Calculated properties

Formula	Space group	Theory	Remark	Mean Fermi velocity [10⁵ m/s]
AuPd	Pmmn	HSE06	doubtful	7.033